Relaxed structures from a DFT study of the reaction N-ZrCl3* + NH3 + NH3 → N-ZrCl2(NH2)* + NH3·HCl (co-reactant's ligand exchange; following N-H* + ZrCl4 → N-ZrCl3* + HCl; the grafted Zr is bonded to one N and three NH2 of the surface) on β-Si3N4(0001) with 6.0 NH2 and 6.0 NH per nm²

They can include metastable forms and reference structures, such as a clean host or a free molecule. Learned potentials proposed many of the starting structures, and made any amorphous part.

A slab (Cl3H44N69Si45Zr), relaxed in r2SCAN+rVV10 with the first 60 atoms held:
162
Lattice="13.1581 0 0 -6.5791 11.3953 0 0 0 27.5" pbc="T T F"
H 10.907 0.976 6
H 6.859 1.361 6
H 1.971 1.461 6
H 4.328 4.775 6
H 0.28 5.159 6
H 8.55 5.26 6
H -2.251 8.573 6
H 6.859 8.958 6
H 1.971 9.058 6
H 4.546 1.866 6.36
H -0.657 2.727 6.36
H 9.268 3.005 6.359
H -2.033 5.664 6.36
H 5.922 6.525 6.36
H 2.69 6.803 6.359
H 4.546 9.463 6.36
H -0.657 10.323 6.36
H -3.89 10.602 6.359
N 8.772 0 7.197
Si 10.487 0.212 7.197
Si 7.731 1.378 7.197
Si 1.52 2.207 7.197
N -0.203 2.392 7.197
N 4.609 2.426 7.197
N 8.752 2.779 7.197
N 2.193 3.798 7.197
Si 3.908 4.011 7.197
Si 1.152 5.177 7.197
Si 8.099 6.006 7.197
N -1.97 6.225 7.197
N 6.376 6.19 7.197
N 2.173 6.577 7.197
N -4.386 7.597 7.197
Si -2.672 7.809 7.197
Si 7.731 8.975 7.197
Si 1.52 9.804 7.197
N -0.203 9.989 7.197
N 4.609 10.023 7.197
N -4.406 10.375 7.197
N 4.386 0 8.649
N 10.985 1.02 8.649
N 1.97 1.372 8.649
N 6.782 1.406 8.649
Si 5.059 1.591 8.649
Si -1.152 2.42 8.649
Si 9.251 3.586 8.649
N -2.193 3.798 8.649
N 4.406 4.818 8.649
N 0.203 5.205 8.649
N 8.549 5.171 8.649
Si -1.52 5.39 8.649
Si 5.427 6.218 8.649
Si 2.672 7.384 8.649
N 4.386 7.597 8.649
N -2.173 8.617 8.649
N 1.97 8.969 8.649
N 6.782 9.003 8.649
Si 5.059 9.188 8.649
Si -1.152 10.017 8.649
Si -3.908 11.183 8.649
N 8.772 0.003 10.112
Si 10.493 0.202 10.1
Si 7.737 1.389 10.095
Si 1.503 2.21 10.103
N -0.222 2.402 10.095
N 4.614 2.413 10.094
N 8.753 2.795 10.102
N 2.191 3.798 10.124
Si 3.91 3.999 10.101
Si 1.155 5.184 10.104
Si 8.088 6.005 10.104
N -1.96 6.215 10.101
N 6.363 6.186 10.095
N 2.187 6.579 10.091
N -4.381 7.595 10.125
Si -2.662 7.803 10.101
Si 7.741 8.982 10.1
Si 1.506 9.81 10.08
N -0.219 9.993 10.108
N 4.622 10.011 10.097
N -4.4 10.389 10.099
N 10.987 1.01 11.548
N 6.781 1.395 11.544
Si 2.683 7.384 11.546
N 2.007 8.97 11.503
Si 5.085 9.175 11.55
N 1.949 1.387 11.559
Si 5.062 1.584 11.554
Si -1.174 2.42 11.554
Si 9.229 3.599 11.574
N 4.414 4.793 11.557
N 0.214 5.219 11.56
N 8.528 5.177 11.562
Si -1.505 5.396 11.571
Si 5.425 6.194 11.56
N -2.181 8.623 11.553
N 6.801 8.998 11.553
Si -1.146 10.014 11.6
Si -3.916 11.208 11.555
N 4.382 0.001 11.655
N 10.949 3.809 11.668
N 4.399 7.587 11.653
N -0.181 2.414 12.937
N 6.422 6.197 12.946
N 2.165 6.545 12.944
Si 1.556 9.816 12.917
N 4.6 10.061 12.93
N -4.429 10.335 12.933
Si 10.499 0.233 13.016
Si 7.719 1.319 12.989
Si 1.51 2.224 13.022
N 4.555 2.439 12.951
N 8.702 2.721 12.959
Si 3.894 4.022 13.023
Si 1.14 5.17 13.031
Si 8.117 6.003 13.029
N -1.989 6.29 12.955
Si -2.702 7.837 12.99
Si 7.716 8.965 13.024
N -0.143 9.964 12.983
N 2.218 11.385 13.091
N 2.191 3.804 13.156
N 8.76 7.6 13.154
H 4.086 1.802 13.597
H 9.458 2.675 13.644
H -0.531 3.063 13.64
H 2.922 6.484 13.626
H -2.361 5.658 13.663
H 6.05 6.828 13.652
H 4.425 9.447 13.715
H -3.913 10.627 13.755
N 6.715 1.119 14.418
N 2.014 1.426 14.449
H 5.894 1.718 14.414
N 4.321 4.928 14.429
N 0.166 5.079 14.448
N 8.699 5.202 14.437
N 10.857 1.1 14.453
H 1.673 8.072 14.54
N -2.204 8.679 14.469
N 6.757 8.917 14.461
N 1.795 9.075 14.468
H 8.389 4.263 14.631
H 5.302 5.075 14.612
H 11.809 1.336 14.686
H -0.377 5.888 14.715
H 6.224 9.737 14.71
H 1.608 0.561 14.762
H -2.992 9.145 14.91
H -1.922 7.967 15.15
H 2.466 9.417 15.142
Zr -0.345 10.117 15.079
H 2.333 1.975 15.231
H 10.314 0.843 15.269
H 7.238 1.305 15.274
H 3.838 4.648 15.272
H 0.665 4.737 15.258
H 8.745 5.758 15.279
H 7.229 8.543 15.273
Cl -2.261 11.277 16.088
Cl -0.234 8.09 16.58
Cl 1.302 11.063 16.766

A slab (Cl3H50N71Si45Zr), relaxed in r2SCAN+rVV10 with the first 60 atoms held:
170
Lattice="13.1581 0 0 -6.5791 11.3953 0 0 0 27.5" pbc="T T F"
H 10.907 0.976 6
H 6.859 1.361 6
H 1.971 1.461 6
H 4.328 4.775 6
H 0.28 5.159 6
H 8.55 5.26 6
H -2.251 8.573 6
H 6.859 8.958 6
H 1.971 9.058 6
H 4.546 1.866 6.36
H -0.657 2.727 6.36
H 9.268 3.005 6.359
H -2.033 5.664 6.36
H 5.922 6.525 6.36
H 2.69 6.803 6.359
H 4.546 9.463 6.36
H -0.657 10.323 6.36
H -3.89 10.602 6.359
N 8.772 0 7.197
Si 10.487 0.212 7.197
Si 7.731 1.378 7.197
Si 1.52 2.207 7.197
N -0.203 2.392 7.197
N 4.609 2.426 7.197
N 8.752 2.779 7.197
N 2.193 3.798 7.197
Si 3.908 4.011 7.197
Si 1.152 5.177 7.197
Si 8.099 6.006 7.197
N -1.97 6.225 7.197
N 6.376 6.19 7.197
N 2.173 6.577 7.197
N -4.386 7.597 7.197
Si -2.672 7.809 7.197
Si 7.731 8.975 7.197
Si 1.52 9.804 7.197
N -0.203 9.989 7.197
N 4.609 10.023 7.197
N -4.406 10.375 7.197
N 4.386 0 8.649
N 10.985 1.02 8.649
N 1.97 1.372 8.649
N 6.782 1.406 8.649
Si 5.059 1.591 8.649
Si -1.152 2.42 8.649
Si 9.251 3.586 8.649
N -2.193 3.798 8.649
N 4.406 4.818 8.649
N 0.203 5.205 8.649
N 8.549 5.171 8.649
Si -1.52 5.39 8.649
Si 5.427 6.218 8.649
Si 2.672 7.384 8.649
N 4.386 7.597 8.649
N -2.173 8.617 8.649
N 1.97 8.969 8.649
N 6.782 9.003 8.649
Si 5.059 9.188 8.649
Si -1.152 10.017 8.649
Si -3.908 11.183 8.649
N 8.772 0.002 10.113
Si 10.493 0.202 10.1
Si 7.737 1.389 10.095
Si 1.503 2.21 10.102
N -0.223 2.402 10.096
N 4.614 2.413 10.094
N 8.754 2.794 10.102
N 2.191 3.799 10.124
Si 3.91 4 10.101
Si 1.154 5.185 10.104
Si 8.089 6.006 10.104
N -1.958 6.216 10.102
N 6.364 6.186 10.094
N 2.187 6.58 10.091
N -4.38 7.595 10.119
Si -2.663 7.802 10.1
Si 7.741 8.981 10.101
Si 1.507 9.81 10.079
N -0.218 9.993 10.108
N 4.62 10.011 10.098
N -4.4 10.389 10.099
N 10.983 1.014 11.547
N 6.781 1.393 11.545
Si 2.686 7.384 11.545
N 2.008 8.969 11.502
N 1.95 1.387 11.558
Si 5.061 1.584 11.554
Si -1.175 2.421 11.554
Si 9.228 3.599 11.575
N 4.414 4.794 11.556
N 0.213 5.22 11.56
N 8.529 5.175 11.56
Si -1.506 5.397 11.574
Si 5.427 6.196 11.56
N -2.178 8.623 11.553
N 6.802 8.997 11.552
Si 5.088 9.175 11.55
Si -1.147 10.014 11.595
Si -3.92 11.206 11.557
N 4.381 0.001 11.659
N 10.948 3.809 11.67
N 4.399 7.587 11.651
N -0.181 2.414 12.937
N 6.422 6.196 12.947
N 2.166 6.546 12.945
Si 1.562 9.817 12.913
N 4.604 10.065 12.927
N -4.438 10.339 12.936
Si 10.503 0.232 13.017
Si 7.72 1.32 12.988
Si 1.51 2.224 13.02
N 4.557 2.439 12.952
N 8.698 2.725 12.963
Si 3.896 4.024 13.021
Si 1.141 5.17 13.029
Si 8.118 6.003 13.028
N -1.988 6.29 12.96
Si -2.706 7.836 12.987
Si 7.713 8.961 13.032
N -0.141 9.962 12.98
N 8.761 7.6 13.127
N 2.22 11.386 13.093
N 2.192 3.804 13.156
H 4.076 1.804 13.592
H -0.527 3.07 13.637
H 2.927 6.479 13.623
H 9.451 2.684 13.651
H -2.384 5.664 13.663
H 6.053 6.828 13.654
H 4.547 9.476 13.747
H -3.912 10.618 13.756
N 6.71 1.107 14.416
N 2.022 1.428 14.446
H 5.887 1.705 14.404
N 4.316 4.929 14.429
N 0.166 5.073 14.445
N 10.864 1.097 14.454
N 8.704 5.234 14.451
H 1.664 8.065 14.514
N -2.21 8.68 14.477
N 6.781 8.891 14.474
N 1.778 9.071 14.468
H 8.382 4.297 14.647
H 5.295 5.089 14.616
H 11.816 1.341 14.677
H -0.406 5.867 14.695
H 1.624 0.557 14.754
H 6.316 9.72 14.81
H -3.016 9.113 14.922
H -1.937 7.951 15.142
H 2.469 9.393 15.131
Zr -0.347 10.113 15.062
H 2.32 1.985 15.231
H 7.194 8.355 15.237
H 10.326 0.842 15.273
H 7.228 1.303 15.272
H 3.831 4.638 15.267
H 0.671 4.758 15.263
H 8.593 5.835 15.263
Cl -2.251 11.293 16.106
Cl -0.22 8.069 16.584
Cl 1.285 11.052 16.776
N 7.763 7.265 17.022
H 7.814 6.318 17.386
H 6.913 7.65 17.422
H 8.538 7.778 17.466
H -2.197 8.439 18.132
H -3.077 9.785 18.14
N -3.112 8.802 18.386
H -3.17 8.756 19.397

A slab (Cl3H50N71Si45Zr), relaxed in r2SCAN+rVV10 with the first 60 atoms held:
170
Lattice="13.1581 0 0 -6.5791 11.3953 0 0 0 27.5" pbc="T T F"
H 10.907 0.976 6
H 6.859 1.361 6
H 1.971 1.461 6
H 4.328 4.775 6
H 0.28 5.159 6
H 8.55 5.26 6
H -2.251 8.573 6
H 6.859 8.958 6
H 1.971 9.058 6
H 4.546 1.866 6.36
H -0.657 2.727 6.36
H 9.268 3.005 6.359
H -2.033 5.664 6.36
H 5.922 6.525 6.36
H 2.69 6.803 6.359
H 4.546 9.463 6.36
H -0.657 10.323 6.36
H -3.89 10.602 6.359
N 8.772 0 7.197
Si 10.487 0.212 7.197
Si 7.731 1.378 7.197
Si 1.52 2.207 7.197
N -0.203 2.392 7.197
N 4.609 2.426 7.197
N 8.752 2.779 7.197
N 2.193 3.798 7.197
Si 3.908 4.011 7.197
Si 1.152 5.177 7.197
Si 8.099 6.006 7.197
N -1.97 6.225 7.197
N 6.376 6.19 7.197
N 2.173 6.577 7.197
N -4.386 7.597 7.197
Si -2.672 7.809 7.197
Si 7.731 8.975 7.197
Si 1.52 9.804 7.197
N -0.203 9.989 7.197
N 4.609 10.023 7.197
N -4.406 10.375 7.197
N 4.386 0 8.649
N 10.985 1.02 8.649
N 1.97 1.372 8.649
N 6.782 1.406 8.649
Si 5.059 1.591 8.649
Si -1.152 2.42 8.649
Si 9.251 3.586 8.649
N -2.193 3.798 8.649
N 4.406 4.818 8.649
N 0.203 5.205 8.649
N 8.549 5.171 8.649
Si -1.52 5.39 8.649
Si 5.427 6.218 8.649
Si 2.672 7.384 8.649
N 4.386 7.597 8.649
N -2.173 8.617 8.649
N 1.97 8.969 8.649
N 6.782 9.003 8.649
Si 5.059 9.188 8.649
Si -1.152 10.017 8.649
Si -3.908 11.183 8.649
Si 10.49 0.197 10.092
Si 7.739 1.386 10.095
Si 1.509 2.208 10.106
N -0.217 2.401 10.085
N 4.619 2.411 10.099
N 8.748 2.797 10.1
N 2.195 3.796 10.113
Si 3.912 3.997 10.1
Si 1.16 5.181 10.097
Si 8.087 6.009 10.106
N -1.957 6.221 10.102
N 6.361 6.191 10.092
N 2.184 6.583 10.094
N -4.38 7.598 10.12
Si -2.664 7.806 10.105
Si 7.742 8.983 10.099
Si 1.502 9.807 10.082
N -0.224 9.985 10.12
N 4.622 10.009 10.098
N -4.399 10.39 10.101
N 2.192 11.393 10.102
N 10.984 1.015 11.53
Si -1.184 2.426 11.526
N 0.219 5.207 11.547
N 1.996 8.974 11.515
Si 5.088 9.172 11.55
N 1.953 1.387 11.569
N 6.791 1.379 11.551
Si 5.072 1.577 11.557
Si 9.224 3.616 11.565
N 10.944 3.813 11.645
N 4.408 4.796 11.552
N 8.525 5.189 11.565
Si -1.497 5.39 11.561
Si 5.416 6.198 11.552
Si 2.67 7.387 11.555
N -2.184 8.614 11.574
N 6.804 8.988 11.552
Si -1.147 10.004 11.62
Si -3.915 11.207 11.561
N 4.387 7.589 11.656
N -2.193 11.391 11.656
N -0.199 2.426 12.897
N 8.714 2.734 12.949
N 6.412 6.197 12.93
Si 1.543 9.839 12.92
N 4.625 10.073 12.927
N -4.436 10.335 12.94
Si 10.511 0.236 12.995
Si 7.742 1.331 12.988
Si 1.482 2.23 13.03
N 4.608 2.452 12.952
Si 3.908 4.014 13.018
Si 1.147 5.145 13.012
N -1.962 6.279 12.955
N 2.141 6.55 12.96
Si -2.693 7.809 13.004
Si 7.723 8.955 13.024
N -0.163 9.927 13.03
N 8.814 -0.001 13.057
N 2.209 3.791 13.123
Si 8.1 6 13.052
N 8.772 7.592 13.154
H 9.463 2.702 13.639
H -0.564 3.036 13.623
H 2.905 6.476 13.633
H 4.315 1.81 13.686
H -2.128 5.663 13.744
H 6.012 6.762 13.672
H 4.51 9.473 13.733
H -3.913 10.617 13.763
N 10.883 1.108 14.438
N 4.315 4.917 14.433
N 0.157 4.996 14.423
N 6.872 1.092 14.49
N 8.461 5.233 14.527
N 6.776 8.901 14.469
N 1.849 9.163 14.49
N 1.662 1.54 14.583
H 8.265 4.248 14.612
H 1.799 8.157 14.603
N -2.191 8.567 14.562
H 1.361 0.586 14.717
H 11.849 1.311 14.653
H 6.083 1.703 14.66
H 5.293 5.038 14.656
H -0.177 5.877 14.797
H 6.301 9.731 14.788
H -2.993 9.069 14.935
H 2.505 1.692 15.112
H 9.236 5.514 15.119
H 2.553 9.559 15.097
H 0.679 4.532 15.16
H -2.05 7.771 15.191
H 7.189 8.392 15.237
Zr -0.35 9.956 15.163
Cl 4.216 0.12 15.35
H 10.372 0.815 15.261
H 7.507 1.186 15.28
H 3.79 4.654 15.257
H -1.813 4.611 15.956
Cl 0.169 7.62 16.293
N -2.3 5.362 16.437
H -1.572 5.939 16.85
Cl 1.157 10.931 16.974
H -2.824 4.94 17.195
H -2.413 9.185 17.326
N -1.528 9.678 17.343
H -1.699 10.601 17.726
H -0.899 9.175 17.959

A slab (Cl3H50N71Si45Zr), relaxed in r2SCAN+rVV10 with the first 60 atoms held:
170
Lattice="13.1581 0 0 -6.5791 11.3953 0 0 0 27.5" pbc="T T F"
H 10.907 0.976 6
H 6.859 1.361 6
H 1.971 1.461 6
H 4.328 4.775 6
H 0.28 5.159 6
H 8.55 5.26 6
H -2.251 8.573 6
H 6.859 8.958 6
H 1.971 9.058 6
H 4.546 1.866 6.36
H -0.657 2.727 6.36
H 9.268 3.005 6.359
H -2.033 5.664 6.36
H 5.922 6.525 6.36
H 2.69 6.803 6.359
H 4.546 9.463 6.36
H -0.657 10.323 6.36
H -3.89 10.602 6.359
N 8.772 0 7.197
Si 10.487 0.212 7.197
Si 7.731 1.378 7.197
Si 1.52 2.207 7.197
N -0.203 2.392 7.197
N 4.609 2.426 7.197
N 8.752 2.779 7.197
N 2.193 3.798 7.197
Si 3.908 4.011 7.197
Si 1.152 5.177 7.197
Si 8.099 6.006 7.197
N -1.97 6.225 7.197
N 6.376 6.19 7.197
N 2.173 6.577 7.197
N -4.386 7.597 7.197
Si -2.672 7.809 7.197
Si 7.731 8.975 7.197
Si 1.52 9.804 7.197
N -0.203 9.989 7.197
N 4.609 10.023 7.197
N -4.406 10.375 7.197
N 4.386 0 8.649
N 10.985 1.02 8.649
N 1.97 1.372 8.649
N 6.782 1.406 8.649
Si 5.059 1.591 8.649
Si -1.152 2.42 8.649
Si 9.251 3.586 8.649
N -2.193 3.798 8.649
N 4.406 4.818 8.649
N 0.203 5.205 8.649
N 8.549 5.171 8.649
Si -1.52 5.39 8.649
Si 5.427 6.218 8.649
Si 2.672 7.384 8.649
N 4.386 7.597 8.649
N -2.173 8.617 8.649
N 1.97 8.969 8.649
N 6.782 9.003 8.649
Si 5.059 9.188 8.649
Si -1.152 10.017 8.649
Si -3.908 11.183 8.649
N 8.772 0.003 10.115
Si 10.494 0.202 10.101
Si 7.737 1.389 10.095
Si 1.502 2.211 10.102
N -0.224 2.401 10.097
N 4.615 2.415 10.093
N 8.753 2.795 10.103
N 2.191 3.799 10.119
Si 3.91 4.001 10.101
Si 1.155 5.184 10.104
Si 8.088 6.005 10.104
N -1.962 6.213 10.1
N 6.364 6.189 10.095
N 2.187 6.58 10.092
N -4.381 7.595 10.122
Si -2.663 7.801 10.097
Si 7.741 8.982 10.101
Si 1.508 9.81 10.08
N -0.217 9.995 10.107
N 4.621 10.011 10.099
N -4.399 10.388 10.098
N 6.78 1.393 11.544
Si 2.685 7.383 11.548
N -2.175 8.623 11.545
N 2.005 8.969 11.507
N 10.983 1.009 11.551
N 1.948 1.385 11.554
Si 5.06 1.587 11.553
Si -1.174 2.417 11.558
Si 9.226 3.599 11.577
N 4.416 4.797 11.555
N 0.212 5.22 11.558
N 8.528 5.176 11.563
Si -1.506 5.394 11.57
Si 5.427 6.196 11.562
N 6.802 9.002 11.556
Si 5.086 9.175 11.552
Si -1.149 10.017 11.592
Si -3.918 11.209 11.554
N 4.381 0.003 11.653
N 10.947 3.806 11.672
N 4.399 7.588 11.653
N -0.181 2.407 12.941
N 4.555 2.44 12.95
N 6.423 6.2 12.95
N 2.163 6.548 12.948
Si 1.552 9.815 12.918
N 4.6 10.059 12.935
N -4.425 10.339 12.935
Si 10.498 0.23 13.02
Si 7.715 1.317 12.989
Si 1.514 2.224 13.017
N 8.694 2.722 12.966
Si 3.894 4.027 13.021
Si 1.142 5.168 13.026
Si 8.119 6.01 13.028
N -1.984 6.291 12.954
Si -2.7 7.839 12.978
Si 7.719 8.968 13.028
N -0.148 9.971 12.98
N 2.19 3.805 13.127
N -4.391 7.604 13.134
N 2.215 11.382 13.101
H 4.056 1.812 13.584
H -0.523 3.063 13.642
H 2.922 6.468 13.628
H 9.449 2.679 13.652
H -2.372 5.664 13.659
H 6.058 6.832 13.659
H 4.472 9.453 13.735
H -3.892 10.607 13.754
N 6.689 1.114 14.411
N 2.053 1.46 14.448
H 5.867 1.715 14.368
N 4.296 4.919 14.439
N 8.709 5.231 14.447
N 10.855 1.1 14.456
N 0.181 5.063 14.453
H 1.63 8.052 14.505
N -2.192 8.681 14.459
N 6.793 8.905 14.483
N 1.745 9.061 14.477
H 5.277 5.084 14.614
H 11.808 1.338 14.683
H 8.385 4.302 14.666
H -0.381 5.858 14.721
H 6.271 9.733 14.735
H 1.675 0.591 14.786
H -3.016 9.005 14.962
H -1.831 7.949 15.079
H 2.437 9.368 15.147
Zr -0.358 10.133 15.064
H 2.34 2.068 15.205
H 10.316 0.838 15.273
H 7.197 1.33 15.268
H 3.844 4.522 15.26
H 0.713 4.742 15.252
H 8.724 5.824 15.267
H 7.36 8.598 15.272
Cl -2.266 11.281 16.163
Cl -0.301 8.141 16.654
Cl 1.3 11.079 16.755
H 3.767 2.28 17.026
N 3.225 3.141 17.036
N -4.115 8.404 17.015
H -3.275 7.871 17.226
H -3.838 9.374 17.153
H 2.401 2.949 17.596
H 3.766 3.812 17.571
H 8.383 8.191 17.754

A slab (Cl2H46N70Si45Zr), relaxed in r2SCAN+rVV10 with the first 60 atoms held:
164
Lattice="13.1581 0 0 -6.5791 11.3953 0 0 0 27.5" pbc="T T F"
H 10.907 0.976 6
H 6.859 1.361 6
H 1.971 1.461 6
H 4.328 4.775 6
H 0.28 5.159 6
H 8.55 5.26 6
H -2.251 8.573 6
H 6.859 8.958 6
H 1.971 9.058 6
H 4.546 1.866 6.36
H -0.657 2.727 6.36
H 9.268 3.005 6.359
H -2.033 5.664 6.36
H 5.922 6.525 6.36
H 2.69 6.803 6.359
H 4.546 9.463 6.36
H -0.657 10.323 6.36
H -3.89 10.602 6.359
N 8.772 0 7.197
Si 10.487 0.212 7.197
Si 7.731 1.378 7.197
Si 1.52 2.207 7.197
N -0.203 2.392 7.197
N 4.609 2.426 7.197
N 8.752 2.779 7.197
N 2.193 3.798 7.197
Si 3.908 4.011 7.197
Si 1.152 5.177 7.197
Si 8.099 6.006 7.197
N -1.97 6.225 7.197
N 6.376 6.19 7.197
N 2.173 6.577 7.197
N -4.386 7.597 7.197
Si -2.672 7.809 7.197
Si 7.731 8.975 7.197
Si 1.52 9.804 7.197
N -0.203 9.989 7.197
N 4.609 10.023 7.197
N -4.406 10.375 7.197
N 4.386 0 8.649
N 10.985 1.02 8.649
N 1.97 1.372 8.649
N 6.782 1.406 8.649
Si 5.059 1.591 8.649
Si -1.152 2.42 8.649
Si 9.251 3.586 8.649
N -2.193 3.798 8.649
N 4.406 4.818 8.649
N 0.203 5.205 8.649
N 8.549 5.171 8.649
Si -1.52 5.39 8.649
Si 5.427 6.218 8.649
Si 2.672 7.384 8.649
N 4.386 7.597 8.649
N -2.173 8.617 8.649
N 1.97 8.969 8.649
N 6.782 9.003 8.649
Si 5.059 9.188 8.649
Si -1.152 10.017 8.649
Si -3.908 11.183 8.649
N 8.771 0.003 10.113
Si 10.492 0.202 10.1
Si 7.736 1.389 10.097
Si 1.503 2.209 10.103
N -0.222 2.4 10.095
N 4.614 2.413 10.094
N 8.754 2.795 10.101
N 2.191 3.797 10.125
Si 3.91 3.998 10.101
Si 1.156 5.184 10.104
Si 8.088 6.005 10.104
N -1.959 6.216 10.1
N 6.362 6.186 10.095
N 2.187 6.58 10.091
N -4.383 7.595 10.125
Si -2.663 7.803 10.101
Si 7.741 8.984 10.1
Si 1.505 9.809 10.082
N -0.22 9.989 10.108
N 4.622 10.012 10.097
N -4.401 10.39 10.098
N 10.986 1.009 11.549
N 6.782 1.399 11.546
Si 2.683 7.388 11.546
N 2.01 8.973 11.507
Si 5.083 9.177 11.55
N 1.946 1.384 11.56
Si 5.063 1.583 11.554
Si -1.174 2.417 11.554
Si 9.232 3.599 11.572
N 4.413 4.795 11.557
N 0.216 5.219 11.56
N 8.529 5.176 11.561
Si -1.503 5.394 11.567
Si 5.424 6.195 11.559
N -2.186 8.621 11.553
N 6.801 9.004 11.554
Si -1.146 10.009 11.601
Si -3.915 11.207 11.556
N 4.382 0 11.655
N 10.951 3.807 11.664
N 4.399 7.588 11.654
N -0.18 2.413 12.937
N 4.554 2.44 12.949
N 6.422 6.199 12.946
N -1.989 6.286 12.948
N 2.166 6.549 12.945
Si 1.542 9.816 12.921
N 4.597 10.061 12.93
N -4.42 10.33 12.937
Si 10.492 0.231 13.016
Si 7.717 1.325 12.994
Si 1.512 2.222 13.024
N 8.71 2.721 12.956
Si 3.892 4.022 13.021
Si 1.141 5.173 13.031
Si 8.117 6.001 13.029
Si -2.703 7.832 12.99
Si 7.718 8.965 13.023
N -0.148 9.956 12.978
N 2.212 11.385 13.097
N 2.188 3.805 13.159
N 8.759 7.599 13.161
H 4.086 1.803 13.595
H 9.465 2.676 13.641
H -0.539 3.052 13.644
H 2.924 6.484 13.625
H 6.053 6.835 13.648
H -2.337 5.656 13.669
H 4.42 9.444 13.713
H -3.838 10.548 13.738
N 6.72 1.155 14.428
N 2.021 1.43 14.448
H 5.915 1.774 14.429
N 4.322 4.927 14.428
N 8.694 5.196 14.437
N 10.858 1.096 14.454
N 0.174 5.098 14.457
H 1.655 8.08 14.544
N -2.193 8.648 14.476
N 6.753 8.921 14.459
N 1.779 9.085 14.483
H 8.383 4.254 14.621
H 5.306 5.077 14.6
H 1.69 0.524 14.73
H 11.814 1.315 14.687
H -0.325 5.928 14.748
H 6.225 9.749 14.694
H -1.677 7.961 15.04
H -2.989 8.936 15.037
H 2.481 9.421 15.128
Zr -0.37 10.134 15.093
H 2.349 1.963 15.236
H 10.312 0.842 15.269
H 7.257 1.322 15.279
H 3.855 4.624 15.273
H 0.668 4.711 15.251
H 8.718 5.75 15.281
H 7.241 8.575 15.275
Cl -2.303 11.243 16.15
N -0.266 8.373 16.307
H 0.602 8.256 16.818
Cl 1.316 11.089 16.795
H -0.997 8.302 17.013
